DFT results

crystal; functional; E − E_start [eV]
Si: silicon with 3 Si added, structure 8015c2; PBEsol; -1.69